According to r2SCAN with HSE06 band edges, a Ge substitutional on Ca in alpha-CaF2 (remark: the host's gap may be too narrow) has a (2+/0) thermodynamic transition level above the valence band edge of 3.90 eV and a (2+/0) thermodynamic transition level below the conduction band edge of 5.55 eV.

According to DD-RSH-CAM, H at an interstitial site in tetragonal MgF2 (remark: the host's gap may be too wide; this method missed its lab check) has a (+/-) thermodynamic transition level above the valence band edge of 10.18 eV and a (+/-) thermodynamic transition level below the conduction band edge of 4.03 eV.

At the r2SCAN+rVV10 level, a vacancy of Pt beside a vacancy of Se in free-standing monolayer 1T-PtSe2 (remark: an unsure charge correction; such values missed their lab check) shows a (2+/+) thermodynamic transition level above the valence band edge of -0.63 eV, a (2+/+) thermodynamic transition level below the conduction band edge of 2.20 eV, a (+2/+1) charge transition level relative to the vacuum level of -6.58 eV, a (-/2-) thermodynamic transition level above the valence band edge of 2.11 eV, a (-/2-) thermodynamic transition level below the conduction band edge of -0.54 eV and a (-1/-2) charge transition level relative to the vacuum level of -3.84 eV.

At the r2SCAN with HSE06 band edges level, an Er substitutional on Si in β-Si3N4 (space group P63/m, no. 176) (remark: the host's gap may be too narrow; this method missed its lab check; 4f levels left out) shows a (0/-) thermodynamic transition level above the valence band edge of 0.81 eV and a (0/-) thermodynamic transition level below the conduction band edge of 4.96 eV.

At the dielectric-dependent range-separated hybrid r2SCAN level, an intralayer C interstitial in free-standing monolayer InSe (remark: the same atoms are lower as another defect; such values missed their lab check) shows a (+/0) thermodynamic transition level above the valence band edge of 1.32 eV, a (+/0) thermodynamic transition level below the conduction band edge of 1.86 eV, a (+1/0) charge transition level relative to the vacuum level of -5.63 eV, a (0/-) thermodynamic transition level above the valence band edge of 2.12 eV, a (0/-) thermodynamic transition level below the conduction band edge of 1.06 eV and a (0/-1) charge transition level relative to the vacuum level of -4.82 eV.

According to DD-r2SCAN, an O-site vacancy next to a F substitutional on O in monoclinic HfO2 (space group P21/c, no. 14) (O sites: CN = 4 to Hf, d_avg = 2.20 Å, and CN = 3 to Hf, d_avg = 2.08 Å, M = 1 μB (q = +2), 0 μB (q = +1), metastable at q = +2) (remark: the pair isn't bound at some charges) has a (2+/+) thermodynamic transition level above the valence band edge of 3.92 eV and a (2+/+) thermodynamic transition level below the conduction band edge of 2.66 eV.

According to HSE06, Al on Hf's site next to a vacancy of O in HfZrO4 (space group Pc) (an ordered alloy, in its lowest form at each charge) (remark: its two charges lie on unlike sites or axes; not checked against measurements) has a (+/0) thermodynamic transition level above the valence band edge of 4.14 eV, a pressure coefficient of ε(+1/0) − EV of -43 meV/GPa and a ∂(E_CBM − ε(+1/0))/∂P of 54 meV/GPa.

At the r2SCAN with HSE06 band edges level, Al at an interstitial site in zircon-type HfSiO4 (remark: a lower state may be missing; an unsure finite-size correction; the host's gap may be too narrow; the carriers probably lie mostly on the host's atoms) shows a (3+/+) thermodynamic transition level above the valence band edge of 4.75 eV and a (3+/+) thermodynamic transition level below the conduction band edge of 2.49 eV.

At the r2SCAN level, F at an interstitial site next to a P substitutional on N in wurtzite GaN (space group P63mc, no. 186) (lowest formation energy configuration for each q) (remark: not checked against measurements) shows a (3+/+) thermodynamic transition level above the valence band edge of 0.36 eV, a pressure coefficient of ε(+3/+1) − EV of -15 meV/GPa and a ∂(E_CBM − ε(+3/+1))/∂P of 51 meV/GPa.

At the r2SCAN with HSE06 band edges level, N at an interstitial site in monoclinic ZrO2 (space group P21/c, no. 14) (remark: a lower state may be missing; the guest may have taken a host atom's site; the host's gap may be too narrow) shows a (-/3-) thermodynamic transition level above the valence band edge of 3.62 eV and a (-/3-) thermodynamic transition level below the conduction band edge of 1.59 eV.

According to HISS, a Nb substitutional on Si in 4H-SiC (at the k site of Si, total magnetic moment 0 μ_B for q = +1 and 1 μ_B for q = 0) (remark: this method missed its lab check) has a (+/0) thermodynamic transition level above the valence band edge of 2.28 eV and a (+/0) thermodynamic transition level below the conduction band edge of 1.40 eV.

At the r2SCAN with HSE06 band edges level, S on O's site in ferroelectric LiNbO3 (space group R3c) (remark: the host's gap is unsure; the carriers probably lie mostly on the host's atoms) shows a (2+/0) thermodynamic transition level above the valence band edge of 2.65 eV and a (2+/0) thermodynamic transition level below the conduction band edge of 2.38 eV.